Computed values

Within rev-vdW-DF2, the elementary step SiH2Cl2* → SiH2Cl* + Cl* on RuSi(110) (CsCl structure, Ru/Si termination) precovered with 12.3 O nm⁻² (simulation cell of 0.97 nm² in the surface plane) (remark: this method missed its lab check on clean surfaces' barriers; the layer has a lower arrangement that the search missed; the surface itself rearranges; the layer rearranges into a higher form than its reference, and a lower one may exist; the search may have missed a lower arrangement of the layer; may include a further rebuilding of the surface; only an estimate, as no saddle converged) is found to have an E_TS − E(gas-phase reactant) of 1.66 eV.
Within LAK on r2SCAN geometries, an O atom (bonded to 5 Zn; 2.90 Å from the defect) at an O vacancy (charge 0; the missing O was bonded to 1 Ga and 3 Zn; nearest metals Zn at 1.5 Å, Ga at 1.6 Å, Zn at 2.0 Å, Zn at 2.7 Å and Zn at 3.5 Å) in amorphous In-Ga-Zn-O (In:Ga:Zn = 1:3:6) (remark: such values missed their lab check; a learned potential made the glass) is found to have a ¹⁷O NMR quadrupolar coupling parameter C_Q of 3.66 MHz.
A gain peak (mostly the scissor of NH2 bonded to two Mo) in the infrared difference spectrum (after less before, reacting groups only, field normal to the surface, 20 cm-1 line width) of the step NH3 → NH2* + H* (NH3 dissociates at a bond to H) on Mo(110) with 0.5 ML O in threefold hollows, (2×1) (lateral cell size 1.1 nm²) was studied in r2SCAN+rVV10 (remark: not checked against measurements; the product may have lower forms), where its IR intensity gain per cell, expressed as a single line of equal peak height equals 33 km/mol.
An ordered monolayer of the sulfonic acid C6H6O3S (R-SO3H → RSO3* + H*, R = phenyl, H* on a surface anion) on clean (10-10) facet of GaN (packing density 2.43 molecules/nm², 2 per supercell) was studied in rev-vdW-DF2 (remark: this kind of calculation missed its lab check; such tilts were far too large), where its average tilt of the tails away from the perpendicular to the surface equals 61.5 deg.
a shorted capacitor of polar (Pca21) ZrO2 (111) between Ru(0001) electrodes (6 cation planes thick, hcp Ru strained to fit the film, abrupt single-domain model, polarization counted from cubic fluorite, with 1/2 O added and 1/2 H added for each outermost cation at its top interface, polarized toward the top interface, planes counted from the interface that the polarization points away from) was studied in r2SCAN+rVV10 (remark: not checked against measurements), where its DOS at the Fermi level in cation layer 1 equals 0.076 per eV per cation, its DOS at the Fermi level in cation layer 2 equals 0.0041 per eV per cation, its DOS at the Fermi level in cation layer 3 equals 0.00020 per eV per cation, its DOS at the Fermi level in cation layer 4 equals 7.2e-05 per eV per cation, its DOS at the Fermi level in cation layer 5 equals 0.0013 per eV per cation and its DOS at the Fermi level in cation layer 6 equals 0.027 per eV per cation.
Cd_B substitutional defect at a 30° Shockley partial with B core in BAs in F-43m, #216 (Burgers vector 1/6⟨112⟩, line along ⟨110⟩, glide plane (111), core structure: glide set, with its core atoms paired along the line, one defect per 13.5 Å of line) was studied in r²SCAN (remark: this method missed its lab check in Si), where its binding energy to the dislocation in charge state 0 (positive = attractive) equals 1.41 eV.
the second intermediate in the aqueous cleavage of the Ge-N bond of GeF3-NH2 (a cluster model of the oxidised surface of a nitride of Ge) by F⁻ (3 further explicit waters, etchant at 1 mol/L, associative path; at this point: adduct) was studied in ωB97M-V/SMD//B3LYP-D4, where its Ge-N Wiberg bond order (bond to the leaving group) equals 0.73, its IAO charge on the central Ge atom equals 1.81 e, its IAO charge on the leaving N equals -0.90 e and its WBI(Ge–O, new bond) equals 0.79.
Within PBE0-D3(BJ) on r2SCAN+rVV10 geometries, one N2 molecule in amorphous SiO_x network with stoichiometry x = 1.5 (represented by Si44O66) (at one cell's bottleneck, in a ring of 10 Si and 9 O atoms, centred 2.48 Å from the nearest atom of the undisturbed glass, closest contact N to O 2.71 Å) (remark: not checked against measurements; the glass is a bond-switching model) is found to have an E_a for permeation (highest transition state on the easiest route through the glass vs. the free gas) of 0.18 eV and a diffusion activation energy E_D (maximum along the most favourable pathway through the glass, measured from the most stable site) of 0.45 eV.
the reaction ScCp3(g) + SiH3N(CH3)2(g) → ScSi(s) + 3 CpH(g) + CH3NCH2(g) + 1/2 H2(g) was studied in ωB97M-V with measured sublimation enthalpies and rev-vdW-DF2's formation energy of the solid (remark: this method missed its lab check), where its enthalpy of reaction at 298 K equals 2.87 eV.
Within HSE06 ΔSCF on r2SCAN+rVV10 geometries, a surface Ga atom (bonded to 3 O, and to N of the adsorbate; 0.1 Å below the adsorbate-free surface's top heavy atom; one of 2 alike) beside intact adsorbed SiMe2(NMe2)2 on bare (010) β-Ga2O3 (surface concentration Γ = 0.73 nm⁻²) (remark: its lab check passed, but had no case like this; the surface is metastable, as it has a lower form; its calibration, in a metal, may not carry over; at best metastable, as a reacted form is lower) is found to have a BE(Ga 2p3/2) relative to E_vac of the surface prior to adsorption (single-line experimental calibration) of 1123.21 eV.
Within HSE06 on r2SCAN geometries, the recoil ejection of SiH from the surface of initially bare Si(100), with buckled dimers (p(2×2)), then modified (added H: 6.8 per nm²) (kick along the outward normal to the group SiH as a whole, which has 3 Si-Si bonds to the surface and whose Si lies 1.40 Å below the highest atom, 1.18 nm² cell at 0 K) (remark: the same calculation in r2SCAN missed its lab check on differences between elements' cohesive energies) is found to have an unrelaxed removal energy of neutral SiH (all atoms fixed) of 7.18 eV.
Within rev-vdW-DF2, AlCl3* → AlCl2* + Cl* on F-precovered Al/Ir-terminated IrAl(110) (9.8 F/nm²) (simulation cell of 1.02 nm² in the surface plane) (remark: this method missed its lab check on clean surfaces' barriers; the layer has a lower arrangement that the search missed; the surface itself rearranges; counts from the reactant's rearranged layer; the search may have missed a lower arrangement of the layer; may include a further rebuilding of the surface; it binds differently on the clean surface; the clean surface's value is doubtful) is found to have a ΔE_TS relative to the clean surface (gas-phase reference for both) of -0.41 eV.